DFT results

According to rev-vdW-DF2, the dissociation of adsorbed SiH₄ into adsorbed SiH₃ and H on (CH₃)₃CN-precovered Mo(110) (1.7 (CH₃)₃CN per nm²) (1.75 nm² cell) (remark: this method missed its lab check on clean surfaces' barriers; no saddle was found on the path; the clean surface's value is doubtful; the clean surface's cell may differ in width) has an energy of the proposed path's top less that on the clean surface, both relative to the gas of -0.13 eV.